DFT results

r²SCAN+rVV10 run on SnAs7 [R-3m] finished: shear modulus = 24 GPa, Young's modulus = 62 GPa
r²SCAN run on tantalum diantimonide (TaSb2) [C2/m] finished: energy of formation = -0.2 eV/atom